DFT results

When orthorhombic ordered YNi₂SiAs₀.₅P₀.₅ [Amm2] is calculated with PBEsol+DMFT, the long-time d-shell moment in the paramagnet (maximum over sites) is 0.052 Bohr magnetons, the maximum short-time (τ = 0) d-shell moment is 0.970 Bohr magnetons and the quasiparticle mass enhancement 1/Z is 1.156.

We ran PBEsol+DMFT on Nb3WO8 [Pm-3m] (+0.8% uniaxial strain along [111]) and found that its long-time d-shell moment in the paramagnet (maximum over sites) is 1.454 Bohr magnetons, its maximum short-time (τ = 0) d-shell moment is 1.897 Bohr magnetons and its quasiparticle mass enhancement 1/Z is 3.406.

We ran PBEsol+DMFT on tetragonal intermetallic Mg₅Ni [P4/mmm] and found that its long-time d-shell moment in the paramagnet (maximum over sites) is 0.055 Bohr magnetons, its maximum short-time (τ = 0) d-shell moment is 0.826 Bohr magnetons and its quasiparticle mass enhancement 1/Z is 1.074.

We ran PBEsol+DMFT on orthorhombic intermetallic Ti₅Ru [Cmmm] and found that its long-time d-shell moment in the paramagnet (maximum over sites) is 0.209 Bohr magnetons, its maximum short-time (τ = 0) d-shell moment is 1.682 Bohr magnetons and its quasiparticle mass enhancement 1/Z is 1.214.

When tetragonal intermetallic BaRhIrSn₂ [I4̄m2] is calculated with PBEsol+DMFT, the long-time d-shell moment in the paramagnet (maximum over sites) is 0.044 Bohr magnetons, the maximum short-time (τ = 0) d-shell moment is 1.137 Bohr magnetons and the quasiparticle mass enhancement 1/Z is 1.045.

We ran PBEsol+DMFT on VPbO2 [R-3m] (+3% uniaxial strain along [1-100]) and found that its long-time d-shell moment in the paramagnet (maximum over sites) is 1.952 Bohr magnetons and its maximum short-time (τ = 0) d-shell moment is 2.169 Bohr magnetons.

We ran PBEsol+DMFT on Ni2AgAl3 [P2/m] and found that its long-time d-shell moment in the paramagnet (maximum over sites) is 0.034 Bohr magnetons, its maximum short-time (τ = 0) d-shell moment is 0.927 Bohr magnetons and its quasiparticle mass enhancement 1/Z is 1.112.

We ran PBEsol+DMFT on rhombohedral Ni₂O₆SbSc [R3] ((112̄0) plane strained biaxially by -1%) (remark: not the ground state) and found that its long-time d-shell moment in the paramagnet (maximum over sites) is 1.884 Bohr magnetons and its maximum short-time (τ = 0) d-shell moment is 1.919 Bohr magnetons.

We ran PBEsol+DMFT on V2ZnN [R-3m] and found that its long-time d-shell moment in the paramagnet (maximum over sites) is 0.235 Bohr magnetons, its maximum short-time (τ = 0) d-shell moment is 1.868 Bohr magnetons and its quasiparticle mass enhancement 1/Z is 1.349.

We ran PBEsol+DMFT on orthorhombic hafnium titanium nitride (HfTiN) [Cmmm] and found that its long-time d-shell moment in the paramagnet (maximum over sites) is 0.084 Bohr magnetons, its maximum short-time (τ = 0) d-shell moment is 1.538 Bohr magnetons and its quasiparticle mass enhancement 1/Z is 1.101.

When cubic Mo [Im3̄m] is calculated with PBEsol+DMFT, the long-time d-shell moment in the paramagnet (maximum over sites) is 0.071 Bohr magnetons, the maximum short-time (τ = 0) d-shell moment is 1.748 Bohr magnetons and the quasiparticle mass enhancement 1/Z is 1.102.

We ran PBEsol+DMFT on cubic intermetallic CdRh₂In [Fm3̄m] and found that its long-time d-shell moment in the paramagnet (maximum over sites) is 0.061 Bohr magnetons, its maximum short-time (τ = 0) d-shell moment is 1.116 Bohr magnetons and its quasiparticle mass enhancement 1/Z is 1.174.

We ran PBEsol+DMFT on infinite-layer CaCuO₂ (ε_[100] = -1%, uniaxial) and found that its long-time d-shell moment in the paramagnet (maximum over sites) is 0.239 Bohr magnetons, its maximum short-time (τ = 0) d-shell moment is 0.793 Bohr magnetons and its quasiparticle mass enhancement 1/Z is 2.100.

We ran PBEsol+DMFT on hexagonal tin cobalt germanide (SnCo₃Ge₂) [P6/mmm] and found that its long-time d-shell moment in the paramagnet (maximum over sites) is 0.091 Bohr magnetons, its maximum short-time (τ = 0) d-shell moment is 1.365 Bohr magnetons and its quasiparticle mass enhancement 1/Z is 1.264.

When MnNi3Ga2 [P-3m1] (+0.75% biaxial strain in the (0001) plane) is calculated with PBEsol+DMFT, the long-time d-shell moment in the paramagnet (maximum over sites) is 3.528 Bohr magnetons and the maximum short-time (τ = 0) d-shell moment is 3.683 Bohr magnetons.

We ran PBEsol+DMFT on rhombohedral CoGe₂HfSi₂ [R3m] and found that its long-time d-shell moment in the paramagnet (maximum over sites) is 0.036 Bohr magnetons, its maximum short-time (τ = 0) d-shell moment is 1.284 Bohr magnetons and its quasiparticle mass enhancement 1/Z is 1.062.